Calculated properties

clean molybdenum (110) surface, reaction HfCp(OMe)3 → Hf(OMe)3* + C5H5* (HfCp(OMe)3 = (cyclopentadienyl)trimethoxohafnium), 1.12 nm² supercell
functional: optB88-vdW//r²SCAN+rVV10
remark: r2SCAN+rVV10 missed its lab check on barriers; from a constrained structure, not a true saddle
activation barrier from the adsorbed state: 1.02 eV
ETS relative to the separated reactants: -1.98 eV

baddeleyite-type HfO2, B at an interstitial site, total magnetic moment 0 μB for q = -1 and 1 μB for q = -2
functional: HISS
remark: one charge is never the lowest (negative U); this method missed its lab check
E(−1/−2) - E_VBM: 5.82 eV
E_CBM - E(−1/−2): 0.75 eV

polar orthorhombic (Pca21) ZrO2 with Ba on 3.12% of the cation sites and compensating vacancies on 1.56% of the O sites, clamped to the polar phase's (111) plane at -1% biaxial strain, in its own lowest orientation, one quasi-random Zr31BaO63 cell
functional: HSE06 on r²SCAN+rVV10 geometries
remark: not checked against measurements
calculated energy gap (counting any defect levels): 5.3 eV

Na3AgIn2 (Fd-3m, cubic), r2SCAN-relaxed structure
functional: HSE06
ρλ at constant λ: 34.6 ×10⁻¹⁶ Ω m²